Calculations on an O atom (bonded to 2 In, 1 Ga and 1 Zn at 1.86 to 2.40 Å) in underdense amorphous InGaZnO4 of density 5.53 g/cm³ (pristine structure from quench run 4) with LAK on r2SCAN geometries (remark: such values missed their lab check; a learned potential made the glass; the sign means little, as η is near 1) yield a ¹⁷O C_Q of -1.62 MHz.